Computed values

At the B2GP-PLYP-D3(BJ)//ωB97X-D3(BJ) level, the gas-phase dissociative electron attachment e⁻ + GeMe3F → GeMe3 + F⁻ (remark: not checked against measurements) shows a thermodynamic energy threshold E_thr at 0 K of 2.41 eV.
At the ωB97M-V//ωB97X-D3(BJ) level, the gas-phase ion-pair formation e⁻ + GeBrI3 → GeI3⁺ + Br⁻ + e⁻ (remark: not checked against measurements) shows a thermodynamic energy threshold E_thr at 0 K of 7.27 eV.
At the PBE0-D3(BJ)//ωB97X-D3(BJ) level, the gas-phase dissociative electron attachment e⁻ + SnMe(vinyl) → Sn(vinyl)⁻ + CH3 (remark: not checked against measurements) shows a thermodynamic energy threshold E_thr at 0 K of 1.21 eV.
According to r2SCAN-D4//ωB97X-D3(BJ), electron-impact cracking of CF₃CH₂CHF₂ gas to CHF₂CH₂CF₂⁺ + F + 2e⁻ (parent molecule: 1,1,1,3,3-pentafluoropropane) has a thermodynamic energy threshold E_thr at 0 K of 13.24 eV.
At the CCSD(T)//ωB97X-D3(BJ) level, the gas-phase dissociative ionization e⁻ + PtI2 → PtI⁺ + I + 2 e⁻ (remark: not checked against measurements; includes a large, rough spin-orbit shift) shows a thermodynamic energy threshold E_thr at 0 K of 11.33 eV.
According to B2GP-PLYP-D3(BJ)//ωB97X-D3(BJ), the gas-phase dissociative ionization e⁻ + Hdmpd → (CH3)2CCHCCH2⁺ + CH3 + 2 e⁻ (parent molecule: 2,4-dimethyl-1,3-pentadiene) (remark: this method's mean absolute error is over its lab check's limit) has a thermodynamic energy threshold E_thr at 0 K of 10.16 eV.
At the r2SCAN-D4//ωB97X-D3(BJ) level, the gas-phase dissociative ionization e⁻ + Fe(C6H6) → Fe + C6H6⁺ + 2 e⁻ (remark: not checked against measurements) shows a thermodynamic energy threshold E_thr at 0 K of 10.23 eV.
At the B2GP-PLYP-D3(BJ)//ωB97X-D3(BJ) level, the gas-phase ion-pair formation e⁻ + IrCp(thf) → IrCp⁻ + THF⁺ + e⁻ (thf: tetrahydrofuran) (remark: not checked against measurements; a ground state's spin is unsure) shows a thermodynamic energy threshold E_thr at 0 K of 9.50 eV.
According to PBE0-D3(BJ)//ωB97X-D3(BJ), electron-impact cracking of MoHCl₃ gas to MoHCl₂⁺ + Cl + 2e⁻ (remark: not checked against measurements) has a thermodynamic energy threshold E_thr at 0 K of 12.66 eV.
At the ωB97M-V//ωB97X-D3(BJ) level, the gas-phase dissociative ionization e⁻ + Se(NMe2)(OH) → Se(OH)⁺ + NMe2 + 2 e⁻ (remark: not checked against measurements) shows a thermodynamic energy threshold E_thr at 0 K of 11.34 eV.
At the PBE0-D3(BJ)//ωB97X-D3(BJ) level, electron-impact ion-pair formation from gas-phase CuF(NH₂) giving Cu(NH₂)⁺ and F⁻ (remark: not checked against measurements; the double hybrid and the other functionals disagree) shows a thermodynamic energy threshold E_thr at 0 K of 8.91 eV.
At the CCSD(T)//ωB97X-D3(BJ) level, the gas-phase dissociative ionization e⁻ + AsH2(NHMe) → AsH(NHMe) + H⁺ + 2 e⁻ (remark: not checked against measurements) shows a thermodynamic energy threshold E_thr at 0 K of 16.51 eV.
According to B2GP-PLYP-D3(BJ)//ωB97X-D3(BJ), the gas-phase dissociative electron attachment e⁻ + TeI3 → TeI2 + I⁻ (remark: not checked against measurements) has a thermodynamic energy threshold E_thr at 0 K of -2.26 eV.
At the CCSD(T)//ωB97X-D3(BJ) level, the appearance of H⁺ from gaseous CF₃CHF under electron impact (co-products: CF₃CF + 2 e⁻) (parent molecule: 1,2,2,2-tetrafluoroethyl radical) (remark: not checked against measurements) shows a thermodynamic energy threshold E_thr at 0 K of 17.66 eV.
According to PBE0-D3(BJ)//ωB97X-D3(BJ), the gas-phase dipolar dissociation e⁻ + AgCl → Ag⁺ + Cl⁻ + e⁻ (remark: not checked against measurements) has a thermodynamic energy threshold E_thr at 0 K of 7.22 eV.
At the PBE0-D3(BJ)//ωB97X-D3(BJ) level, the gas-phase dissociative ionization e⁻ + BCl3(py) → BCl2(py)⁺ + Cl + 2 e⁻ (py: pyridine) (remark: not checked against measurements) shows a thermodynamic energy threshold E_thr at 0 K of 9.72 eV.
At the r2SCAN-D4//ωB97X-D3(BJ) level, the gas-phase dissociative electron attachment e⁻ + InMe2(iPr) → InMe2 + iPr⁻ (remark: not checked against measurements) shows a thermodynamic energy threshold E_thr at 0 K of 2.37 eV.
At the r2SCAN-D4//ωB97X-D3(BJ) level, the gas-phase dissociative ionization e⁻ + AlH2Me → AlH2 + CH3⁺ + 2 e⁻ (remark: not checked against measurements) shows a thermodynamic energy threshold E_thr at 0 K of 13.37 eV.
At the r2SCAN-D4//ωB97X-D3(BJ) level, the gas-phase dissociative ionization e⁻ + Al(vinyl) → Al⁺ + C2H3 + 2 e⁻ (remark: not checked against measurements) shows a thermodynamic energy threshold E_thr at 0 K of 9.32 eV.
At the CCSD(T)//ωB97X-D3(BJ) level, the gas-phase dissociative ionization e⁻ + SiMe(NH2) → SiMe⁺ + NH2 + 2 e⁻ (remark: not checked against measurements) shows a thermodynamic energy threshold E_thr at 0 K of 11.51 eV.
At the r2SCAN-D4//ωB97X-D3(BJ) level, the gas-phase ion-pair formation e⁻ + iBu → Me2C=CH2⁺ + H⁻ + e⁻ (parent molecule: isobutyl radical) (remark: not checked against measurements) shows a thermodynamic energy threshold E_thr at 0 K of 9.50 eV.
According to ωB97M-V//ωB97X-D3(BJ), the appearance of O⁺ from gaseous CrOF₂ under electron impact (co-products: CrF₂ + 2 e⁻) (remark: not checked against measurements) has a thermodynamic energy threshold E_thr at 0 K of 18.36 eV.
According to ωB97M-V//ωB97X-D3(BJ), the gas-phase dissociative electron attachment e⁻ + IrCp(CO)(NCMe) → Ir(CO)(NCMe)⁻ + Cp (NCMe: acetonitrile) (remark: not checked against measurements; far from the other functionals; a ground state's spin is unsure) has a thermodynamic energy threshold E_thr at 0 K of 2.93 eV.
According to B2GP-PLYP-D3(BJ)//ωB97X-D3(BJ), the gas-phase dissociative electron attachment e⁻ + BH2(NHtBu) → BH2 + NHtBu⁻ (remark: not checked against measurements) has a thermodynamic energy threshold E_thr at 0 K of 5.05 eV.